Calculated properties

Compound  System  Theory  Remark  Forward barrier Ea,fwd, referenced to the adsorbed reactant [eV]
decomposition of surface-bound CH3CH(CH3)OH to surface-bound CH3CH(CH3)O and H on Rh(111) with 3.0 coadsorbed CH2CHCH2 per nm²  cell cross-section 1.01 nm^2  r2SCAN+rVV10//rev-vdW-DF2  the same calculation in rev-vdW-DF2 missed its lab check on clean surfaces' barriers; the slab's lower magnetic state isn't used  0.66